With r2SCAN+rVV10, we obtain for Rb3LiTl2I6 (No. 12) a formation energy from the elements of -1.29 eV/atom.